{"compound": "Rb2ZnSe2 (rubidium zinc selenide)", "space_group": "Ibam, no. 72", "method": "r2SCAN+rVV10", "V/N [Å3/atom]": 31.5}
{"compound": "SrCuZnGaS4", "space_group": "Cc", "system": "P on S's site", "method": "the study of a defect (r2SCAN, along one configuration coordinate)", "room-temperature linewidth of the acceptor emission band [eV]": 0.32, "Huang–Rhys parameter S of the defect center": 11.5}
{"compound": "Ga3RhO6 (gallium rhodium oxide)", "space_group": "P21/m, no. 11", "method": "DFT-r2SCAN", "V/N [Å3/atom]": 10.8}
{"compound": "Cd6Hg3Li2Se8SnTe4", "space_group": "P-4, no. 81", "method": "DFT-r2SCAN", "high-frequency dielectric constant ε∞ (r2SCAN)": 7.70}